Computed values

We ran HSE06 on r2SCAN geometries on an O atom (bonded to 1 In and 2 Ga; 2.72 Å from the defect) at an O vacancy (charge 0; the missing O was bonded to 2 In and 1 Ga; nearest metals Ga at 1.6 Å, In at 1.8 Å, In at 2.4 Å, Ga at 3.4 Å and In at 3.6 Å) in amorphous InGaZnO4 of low density (4.75 g/cm³) (remark: such values missed their lab check; a learned potential made the glass) and found that its quadrupole coupling C_Q of ¹⁷O is 6.08 MHz.